DFT results

an O dangling bond singly back-bonded to Ge near the interface of GeO2 on an Ge(110) substrate (1.6 Å deep in amorphous GeO2 measured from interface 1, Fermi level at the VBM of Ge, H2 molecules as reservoir) was studied in HSE06 (remark: one site in one model; a nearby site is lower; a lower state of another sort isn't counted; not checked against measurements), where its formation energy of the charge state -1 defect from the hydrogen-passivated site equals 2.05 eV.
the near-interface indium dangling bond (backed by two phosphorus atoms and one oxygen atom) in a stack of HfO2 on indium-terminated InP(001) (1.0 Å into the InP from interface 2, the lower cation-terminated (001) face of InP against HfO2, Fermi level at the VBM of InP, against H2 molecules) was studied in HISS (remark: one site in one model; the carrier is trapped on other atoms nearby; a charge may be bound only by the small cell; not checked against measurements), where its formation energy of the charge state 0 defect from the hydrogen-passivated site equals 0.28 eV.